monoclinic CsTi2Cl7 (cesium titanium chloride) [P2/c, monoclinic], at a temperature of 300 K; r²SCAN+U+rVV10; lattice thermal conductivity: 0.97 W/(m K); isotopically pure lattice thermal conductivity: 0.98 W/(m K); lattice thermal conductivity in 100 nm grains: 0.80 W/(m K); lattice thermal diffusivity: 0.65 mm²/s; isochoric heat capacity: 1.49 MJ/(m³ K); heat capacity weighted anharmonic linewidth percent of frequency: 2.8